Simulation summary

We ran r2SCAN meta-GGA on CaGa₂Se₄ (Cccm) and found that its total magnetic moment per atom is 0.00 μB per atom.
When Ta5Nb4 (Fmmm) is calculated with r2SCAN meta-GGA, the total magnetic moment per atom is 0.00 μB per atom.
We ran r2SCAN+U on Sr2NiWO6 (P21/c) and found that its total magnetic moment per atom is 0.00 μB per atom.
We ran r2SCAN meta-GGA on DyPt2Ge2 (I4/mmm) (remark: 4f moments left out) and found that its total magnetic moment per atom is 0.00 μB per atom.